Computed values

formula  case  method  result
gas-phase ligand-exchange TS for GaF₃ + SiH₂I₂ → GaF₂I + SiH₂FI  singlet path  ωB97X-D3(BJ)  length of the forming Si–F bond 1.82 Å; forming-bond Si-F Mayer BO 0.61
gas-phase ligand-exchange reaction SiF₄ + BBr₃ → SiBrF₃ + BBr₂F  -  ωB97X-D3(BJ)  length of the reacting Si–F bond in the first reactant 1.57 Å; Mayer's bond order for the reacting silicon-fluorine bond in the first-listed reactant 1.20; Si Hirshfeld charge (first reactant) 0.69 e; second reactant's reacting B–Br bond length 1.89 Å; Mayer bond order of the reacting B-Br bond in the second reactant 1.38; q_Hirshfeld(B) in reactant 2 0.09 e